DFT results

| Crystal | Theory | Remark | Segregation energy from the energetically most favorable site in bulk rhodium (negative if exothermic) [eV] |
|---|---|---|---|
| intergranular diffusion of H along the Σ9 (221)[1-10] symmetric tilt boundary in fcc Rh | RPBE | the same calculation in r2SCAN missed its lab check | -0.27 |